Q: What does r2SCAN on r2SCAN+rVV10 geometries give for an N atom (in C5H9N2, which has no bond to the surface; bonded to 3 C; one of 2 alike) of reacted 1,3-dimethylimidazol-2-ylidene (turned into C5H9N2 (with H from the slab, with no bond to the surface)) on (0001) surface of ruthenium with every fcc hollow occupied by one hydrogen atom (coverage 0.99 per nm²) (remark: other products may be lower)?
A: The ground-state QTAIM charge of N is -1.33 e.

Q: What does DFT (r2SCAN) give for the Sb_{Ga} defect in GaN (charge +2)?
A: The mean QTAIM charge q(N) of 4 atoms 2.0 Å from the centre of the defect is -1.57 e, the Bader charge of one N atom 3.2 Å from the defect center is -1.62 e, the mean QTAIM charge q(Ga) of 3 atoms 3.2 Å from the centre of the defect is 1.62 e and the mean QTAIM charge q(Ga) of 9 atoms 3.3 Å from the centre of the defect is 1.62 e.

Q: What does r2SCAN on r2SCAN+rVV10 geometries give for an N atom (bonded to 2 C and Zr, and to Al of the surface; one of 2 alike) of intact adsorbed Zr(NMe2)4 on clean NiAl(110) (coverage 1.08 per nm²)?
A: The ground-state QTAIM charge of N is -1.47 e, the net Bader charge of the core-ionized nitrogen atom, core-hole charge included is -1.30 e and the increase in the adsorbate's Bader electron population with the core hole (an overestimate of the charge transfer) is 0.48.

Task: estimate the r2SCAN on r2SCAN+rVV10 geometries result for an N atom (in C3H10AlN; bonded to 3 C and Al) of reacted AlH3(NMe3) (split into C3H11AlN (on Ni and Si) and H (on Si)) on clean NiSi(010) slab (Miller indices referred to the Pnma cell with b shortest) (coverage 0.89 per nm²) (remark: the thin slab distorts; the surface is metastable, as it has a lower form; other products may be lower).
Answer: ground-state QTAIM charge of N -1.27 e

Q: What does r2SCAN on r2SCAN+rVV10 geometries give for an N atom (in C8H24N4Ta; bonded to 2 C and Ta, and to Si of the surface) of reacted Ta(NMe2)5 (split into C8H24N4Ta (on Co and Si) and C2H6N (on Si)) on bare CoSi2(111), ending in a Si-Co-Si trilayer (coverage 0.91 per nm²) (remark: other products may be lower)?
A: The ground-state QTAIM charge of N is -1.48 e, the net Bader charge of the core-ionized nitrogen atom, core-hole charge included is -1.31 e and the increase in the adsorbate's Bader electron population with the core hole (an overestimate of the charge transfer) is 0.57.

Q: What does DFT (r2SCAN) give for the C_{Si} defect in beta-Si₃N₄ (charge 0, atom: N with 3 Si at 1.72 to 1.73 Å, 3.2 Å from the defect)?
A: The N Bader charge q (ground state) is -2.31 e and the defect-induced change in the Bader charge on nitrogen is 0.00 e.

Q: What does r2SCAN on r2SCAN+rVV10 geometries give for an N atom (bonded to H, C and N) of gaseous 1,2,4-triazole (isolated molecule)?
A: The ground-state QTAIM charge of N is -0.89 e and the net Bader charge of the core-ionized nitrogen atom, core-hole charge included is -0.96 e.

Task: estimate the r2SCAN on r2SCAN+rVV10 geometries result for an N atom (in C10H24MoN3; bonded to 2 C and Mo) of the adsorbed product of the step Si-H* + Mo(NtBu)2(NMe2)2 → Si-Mo(NtBu)2(NMe2)* + HNMe2 on H-terminated Si(100)-(2×1) (one H per dimer atom) (coverage 0.85 per nm²) (remark: the product may have lower forms).
Answer: ground-state QTAIM charge of N -1.20 e, net Bader charge of the core-ionized nitrogen atom, core-hole charge included -1.16 e and increase in the adsorbate's Bader electron population with the core hole (an overestimate of the charge transfer) 0.31

Task: estimate the r2SCAN on r2SCAN+rVV10 geometries result for an N atom (in C7H20HfN3; bonded to H, C and Hf; accepting an H bond from O) of the adsorbed product of the step O-Hf(NEtMe)3* + MeNH2 → O-Hf(NHMe)(NEtMe)2* + HNEtMe (earlier: Hf(NEtMe)4 binds at O-H and loses NEtMe as HNEtMe) on hydroxylated α-cristobalite SiO₂(101) (single silanols, 4.9 OH/nm²) (coverage 0.61 per nm²) (remark: the product may have lower forms).
Answer: ground-state QTAIM charge of N -1.34 e, net Bader charge of the core-ionized nitrogen atom, core-hole charge included -1.26 e and increase in the adsorbate's Bader electron population with the core hole (an overestimate of the charge transfer) 0.16

Q: What does DFT (r2SCAN) give for the N_{Ge} defect in Ge (at the measured lattice, charge +1, atom: N with 4 Ge at 2.12 to 2.13 Å, part of the defect)?
A: The N Bader charge q (ground state) is -1.29 e.

Q: What does r2SCAN on r2SCAN+rVV10 geometries give for an N atom (bonded to 3 C, and to Ir of the surface) of intact adsorbed NMe3 on O-covered Ir(111) (0.25 ML, fcc sites, 2×2) (coverage 0.98 per nm²)?
A: The ground-state QTAIM charge of N is -1.05 e, the net Bader charge of the core-ionized nitrogen atom, core-hole charge included is -1.09 e and the increase in the adsorbate's Bader electron population with the core hole (an overestimate of the charge transfer) is 0.41.

Task: estimate the DFT (r2SCAN) result for an N atom (bonded to 6 Ti at 2.03 to 2.14 Å; 1.1 Å into the electrode from the electrode's outer plane) in a stack of amorphous HfO₂ sandwiched between TiN(111) electrodes with 5.2 additional O atoms/nm² (remark: one small model of the interface; the stack has a lower, rebuilt form).
Answer: ground-state QTAIM charge of N -1.89 e

Task: estimate the r2SCAN on r2SCAN+rVV10 geometries result for an N atom (in C4H12NSi; bonded to 2 C and Si, and to Al of the surface) of reacted SiMe3(NMe2) (split into C4H12NSi (on Al and N) and CH3 (on Al)) on clean AlN(10-10) (coverage 1.08 per nm²) (remark: other products may be lower).
Answer: ground-state QTAIM charge of N -1.59 e, net Bader charge of the core-ionized nitrogen atom, core-hole charge included -1.37 e and increase in the adsorbate's Bader electron population with the core hole (an overestimate of the charge transfer) 0.17

Q: What does r2SCAN on r2SCAN+rVV10 geometries give for an N atom (in C8H27MoN4; bonded to 2 C and Mo) of reacted Mo(NMe2)4 (turned into C8H27MoN4 (with H3 from the slab, on O)) on TiN(111) with a complete O monolayer at the would-be N positions and 1/3 ML of H bound to O (coverage 1.08 per nm²) (remark: an idealized termination; other products may be lower; the hole is probably overscreened in this small cell; a charge-transfer final state, so the main line may lie higher)?
A: The net Bader charge of the core-ionized nitrogen atom, core-hole charge included is -1.14 e and the increase in the adsorbate's Bader electron population with the core hole (an overestimate of the charge transfer) is 0.87.

Task: estimate the DFT (r2SCAN) result for cleavage through a sheet of interstitial N in the (111) plane of Cu in Fm-3m (4.52 N per nm² or 1 per 4 primitive cells of the plane, neutral cell, cut between atomic planes 2.06 Å apart, with N on the relaxed surface after cleaving).
Answer: Bader charge on N -0.91 e, shortest nitrogen-copper distance 1.811 Å and vertical position of N with respect to the outermost host atom (positive outward) 1.00 Å

Q: What does r2SCAN on r2SCAN+rVV10 geometries give for an N atom (bonded to H and 2 C, and to Hf of the surface; donating an H bond to O) of intact adsorbed HNMe2 on hydroxylated (-111) face of monoclinic-phase HfO₂ bearing 2.3 terminal and 2.3 bridging OH groups per square nanometer (coverage 0.76 per nm²)?
A: The ground-state QTAIM charge of N is -1.24 e, the net Bader charge of the core-ionized nitrogen atom, core-hole charge included is -1.21 e and the increase in the adsorbate's Bader electron population with the core hole (an overestimate of the charge transfer) is 0.18.

Task: estimate the r2SCAN on r2SCAN+rVV10 geometries result for an N atom (bonded to 2 C and Zr; accepting an H bond from O) of intact adsorbed ZrCp(NMe2)3 on am-InGaZnO₄ with a surface OH concentration of 6.9 per nm² (coverage 0.86 per nm²) (remark: one small patch, and a learned potential made the glass; the surface is metastable, as it has a lower form; at best metastable, as a reacted form is lower).
Answer: ground-state QTAIM charge of N -1.28 e, net Bader charge of the core-ionized nitrogen atom, core-hole charge included -1.21 e and increase in the adsorbate's Bader electron population with the core hole (an overestimate of the charge transfer) 0.16

Task: estimate the DFT (r2SCAN) result for a vacancy of O in Si2N2O in Cmc21 (charge +2, atom: N with 3 Si at 1.64 to 1.77 Å, 2.7 Å from the defect) (remark: the vacancy's electrons may be shared out unevenly).
Answer: N Bader charge q (ground state) -2.28 e and defect-induced change in the Bader charge on nitrogen 0.03 e

Q: What does r2SCAN on r2SCAN+rVV10 geometries give for an N atom (bonded to 2 H and N; one of 2 alike) of gaseous hydrazine (N2H4) (isolated molecule)?
A: The ground-state QTAIM charge of N is -0.77 e and the net Bader charge of the core-ionized nitrogen atom, core-hole charge included is -0.96 e.

Q: What does DFT (r2SCAN) give for C on N's site in h-BN in P63/mmc (at the measured lattice, charge -1, atom: N with 3 B at 1.42 to 1.47 Å, 2.5 Å from the defect)?
A: The N Bader charge q (ground state) is -2.22 e and the defect-induced change in the Bader charge on nitrogen is 0.00 e.

Q: What does r2SCAN on r2SCAN+rVV10 geometries give for an N atom (bonded to N and O, and to Ta of the surface) of intact adsorbed N2O on distorted form of the adsorbate-free c-TaN(100) surface (coverage 0.65 per nm²) (remark: the thin slab distorts; the surface is metastable, as it has a lower form; at best metastable, as a reacted form is lower)?
A: The ground-state QTAIM charge of N is -0.28 e, the net Bader charge of the core-ionized nitrogen atom, core-hole charge included is -0.45 e and the increase in the adsorbate's Bader electron population with the core hole (an overestimate of the charge transfer) is 0.84.

Task: estimate the r2SCAN on r2SCAN+rVV10 geometries result for an N atom (bonded to 3 C; one of 2 alike) of intact adsorbed 1,3-dimethylimidazol-2-ylidene on am-Al₂O₃ with a surface OH concentration of 7.2 per nm² (coverage 0.90 per nm²) (remark: one small patch, and a learned potential made the glass; the surface is metastable, as it has a lower form).
Answer: ground-state QTAIM charge of N -1.32 e, net Bader charge of the core-ionized nitrogen atom, core-hole charge included -1.20 e and increase in the adsorbate's Bader electron population with the core hole (an overestimate of the charge transfer) 0.11

Q: What does r2SCAN on r2SCAN+rVV10 geometries give for an N atom (bonded to 2 C and Si, and to Ti of the surface; one of 2 alike) of intact adsorbed SiH2(NEt2)2 on pristine C54 TiSi₂(001) (coverage 0.64 per nm²) (remark: the thin slab distorts; the surface is metastable, as it has a lower form; partly dissociated, with a bond stretched by over 18%)?
A: The ground-state QTAIM charge of N is -1.37 e, the net Bader charge of the core-ionized nitrogen atom, core-hole charge included is -1.25 e and the increase in the adsorbate's Bader electron population with the core hole (an overestimate of the charge transfer) is 0.66.

Task: estimate the r2SCAN on r2SCAN+rVV10 geometries result for an N atom (bonded to 2 C and Si, and to Rh of the surface; one of 2 alike) of intact adsorbed SiH(NMe2)3 on bare Rh(111) (coverage 1.01 per nm²) (remark: partly dissociated, with a bond stretched by over 18%; at best metastable, as a reacted form is lower).
Answer: ground-state QTAIM charge of N -1.24 e, net Bader charge of the core-ionized nitrogen atom, core-hole charge included -1.21 e and increase in the adsorbate's Bader electron population with the core hole (an overestimate of the charge transfer) 0.73